Simulation summary

Crystal	Symmetry	System	Method	Remark	Result
ordered Cs0.5Na0.5C	Pbcm	Si atom occupying a C lattice site (Si_{C}) (5-fold site), 1 out of 16	DD-RSH-CAM	-	theoretical maximum bandgap in the neighbourhood of the Fermi energy 5.148 eV; theoretical energy separation between the highest filled and lowest empty states 5.148 eV
CuAgIn4Sb2Se4	C222	-	r2SCAN meta-GGA	-	reflectance R at λ = 589 nm 28.11 %; n at 589 nm 3.095; extinction coefficient k at 589 nm 0.670; n at 193 nm 1.247; extinction coefficient k at 193 nm 1.895
AcAt3	P6_3/m	(0001) surface plane, 7.4-Å-thick slab	sX-LDA	doubtful: it includes the strain energy of another functional's geometry	surface energy per unit area 0.38 J m⁻²
NaLi2Lu3Rh3Sb3	Imm2	-	TASK	-	me* 0.30 m_0
Ti2MoWCo6Pt6	I-42m	-	EAM (force field)	-	B0 216 GPa
TiMn2S6	-	neutral S vacancy (next to 3 Mn) in a sheet, 27-atom cell	HSE06 hybrid DFT	doubtful: the run may have ended in a false, metastable or unconverged electronic or spin state	total spin moment ms of the cell 18 μ_B; max. atomic spin moment ms 3.581 μ_B
Sc6Ru5Ge	Immm	neutral Sc vacancy (V_{Sc}) (next to 2 Ge, 6 Ru and 6 Sc), 24-atom simulation cell, with respect to the elemental phases	DFT (PBEsol)	-	ΔEf 2.61 eV
Zr4FeAg	P4/mcc	(101) surface plane, 8.4-Å-thick slab	r2SCAN meta-GGA	-	surface energy per unit area 1.70 J m⁻²
USbTe	P4/nmm	neutral Sb vacancy (V_{Sb}), 24-site supercell	DFT (PBEsol)	doubtful	total spin moment ms of the cell 21.01 μ_B
MgVO3	Cmcm	Mo atom occupying a Mg lattice site (Mo_{Mg}), with 25% molybdenum	DFT (PBEsol)	doubtful: the cell isn't fully relaxed	theoretical maximum bandgap in the neighbourhood of the Fermi energy 2.134 eV; theoretical energy separation between the highest filled and lowest empty states 0.000 eV
Pd5Au2Cu	I4/mmm	Pt substituting for Pd (next to 4 Au and 8 Pd), 1 in 20	TM	-	DOS within ~0.4 eV of EF 1.057 states/eV per atom
RuRh4Pt4	-	slab model of the (100) surface, slab thickness of about 8 Å, indexed in the ordered cell, Pt atoms nearest the surface replaced with Co	DFT (PBEsol)	-	net magnetic moment μ 0.23 μB/atom
D024 ZrPt3	-	Hf atom occupying a Zr lattice site (Hf_{Zr}) (site 2 of 2), 1 out of 8	HSE06 hybrid DFT	-	DOS within ~0.4 eV of EF 0.110 states/eV per atom
LaRuIrB2	I-4m2	Mn atom occupying a Ru lattice site (Mn_{Ru}), with 11.1% manganese	r2SCAN meta-GGA	-	lattice constant a 3.940 Å; lattice parameter c 10.14 Å; mean distance between the dopant and its 4 nearest neighbours 2.041 Å; relative change in volume per atom -0.448 %
MgZnGa	P-6m2	(11-20) surface, 8.7 Å film	PBEsol+D3(BJ)	-	theoretical E_gap 0.00 eV
Ga2Se2Te	I4_1md	-	DD-r2SCANH+SOC	-	theoretical maximum bandgap in the neighbourhood of the Fermi energy 2.803 eV; theoretical energy separation between the highest filled and lowest empty states 2.803 eV
Cu2HgSnS4	I-42m	Au atom occupying a Hg lattice site (Au_{Hg}), 1 out of 4	r2SCAN meta-GGA	-	lattice constant a 5.551 Å; lattice parameter c 10.96 Å; mean distance between the dopant and its 4 nearest neighbours 2.488 Å; relative change in volume per atom -1.087 %
ordered HgSe0.5Te0.5	P-4m2	(100) surface plane, 11.2-Å-thick slab	HSE06 hybrid DFT	-	theoretical E_gap 0.89 eV
TiSiC2	P3m1	(11-20) surface plane, 4.9-Å-thick slab	MACE-MPA-0+D3(BJ) (machine-learned potential)	-	surface energy per unit area 2.49 J m⁻²
Mg3Al2SiO8	Cm	-	DFT (PBEsol)	-	V/N 10.0 Å³ per atom
Pb2CdSSe2	Imm2	(100) surface, 10.3 Å film	HSE12s	doubtful	electron work function 4.49 eV
Zr6MoAg	C2/m	(100) surface plane, 4.7-Å-thick slab	r2SCAN+SOC	-	DOS within ~0.2 eV of EF 1.097 states/eV per atom
Ba2IrO4	I4/mmm	Sn atom occupying an Ir lattice site (Sn_{Ir}), 1 out of 5	DFT (PBEsol)	-	substitutional energy -3.14 eV
Ruddlesden-Popper Rb3Cd2Cl7	-	-	DFT (PBEsol)	-	lowest optical phonon frequency at Γ (imaginary shown as negative) 26.51 1/cm